compound; space group; case; functional; remark; result
ordered Hf0.5Zr0.5O2; Pc, #7; Al-on-Zr substitution complexed with a N-on-O substitution, polar orthorhombic phase, Hf and Zr in alternate (001) planes, charge +3, spin 1/2, on the O site with 1 Hf and 2 Zr at a mean 2.11 Å, about C1 symmetry, nucleus: Al with 4 O at 1.79 to 1.90 Å, 1 N at 1.94 Å, 1 Hf at 2.92 Å and 1 Zr at 2.92 Å, part of the defect, 1.94 Å from the atom with the most spin; HSE06; the isotropic part lacks core polarization; "²⁷Al isotropic hyperfine coupling constant 31.5 MHz; axial part b of the aluminum-27 hyperfine interaction (A∥ = A_iso + 2b) 5.23 MHz"
initially bare tetragonal SrTiO3(001), TiO2-ended, after replacing 7.4 O per nm² by S; -; 1.21 nm^2 surface supercell; HSE06//r2SCAN+rVV10; a rebuilt layer, which a real surface needn't reach; "valence-band maximum (VBM) of the upper half-slab on the absolute vacuum scale -6.65 eV; LUMO level of the upper half of the slab relative to vacuum -4.61 eV"
substitutional Ti at the Mo site in a freestanding 2H-MoS2 monolayer under a tensile biaxial strain of 4%; -; -; HSE06; "a lower bound, as the guest's own compounds aren't counted; not checked against measurements"; "formation energy E_f of the neutral defect in the Mo-rich limit, relative to hcp Ti -0.72 eV; formation energy E_f of the neutral defect in the S-rich limit, relative to hcp Ti -3.49 eV"
AlN (aluminum nitride); -; Ca-on-Al substitution complexed with a vacant N site, charge +1, spin 1/2, about Cs symmetry, nucleus: Al with 3 N at 1.82 to 1.85 Å, with the most spin, mean of 2 alike; r2SCAN on HSE06 geometries; the isotropic part lacks core polarization; "²⁷Al isotropic hyperfine coupling constant 103 MHz; axial part b of the aluminum-27 hyperfine interaction (A∥ = A_iso + 2b) 16.4 MHz"